crystal & symmetry & system & functional & remark & result \\
\hline
MgTi2C & R3m & (11-20) facet, slab thickness = 9.2 Å & DFT (r2SCAN) & - & E_vac − EF 3.32 eV \\
Cs2VCl4Br2 & I4/mmm & (101) facet, slab thickness = 11.9 Å & hybrid DFT (HSE06) & - & largest single-site spin moment (m_max) 1.009 Bohr magnetons \\
K2HfZrO6 & Cm & - & TASK & - & calculated VBM–CBM gap 4.58 eV \\
ScTiIrNi & F-43m & - & DFT (PBEsol) & - & formation energy -0.68 eV per atom \\
Hf2ZrIr9 & P4/mmm & sodium-for-hafnium substitution, 1-in-4 replacement & PET-OMat-S (machine-learned potential) & - & energy of substitution 5.27 eV \\
LuVO3 perovskite & - & (100) facet, slab thickness = 5.5 Å & CHGNet 0.3.0 (machine-learned potential) & - & surface energy per unit area 0.93 J/m^2 \\
Al3PSb2 & Pm & neutral antimony vacancy (site 1 of 4), 48 atoms per supercell & hybrid DFT (HSE06) & - & calculated maximum bandgap in the neighbourhood of the Fermi energy 0.799 eV; calculated energy gap between occupied and unoccupied states 0.000 eV \\
Pd2Ag5 & C2/c & (001) facet, slab thickness = 11.0 Å & hybrid DFT (HSE06) & - & calculated VBM–CBM gap 0.00 eV \\
scheelite-type cesium pertechnetate & - & - & hybrid DFT (HSE06) & - & formation energy -1.75 eV per atom \\
2H-niobium disulfide & P63/mmc & - & DFT (r2SCAN) & doubtful: a missing or small moment may come from starting with too little spin, or none & electronic DOS in a window of about ±0.4 eV centered on the Fermi energy 0.694 states/eV per atom \\
alpha-zirconium monosilicide & - & (110) facet, slab thickness = 5.0 Å & DFT-LDA & - & E_vac − EF 4.35 eV \\
Ti6NO2 & P-31m & (11-20) facet, slab thickness = 5.1 Å & r2SCAN+D3(BJ) & - & electronic DOS in a window of about ±0.2 eV centered on the Fermi energy 1.232 states/eV per atom \\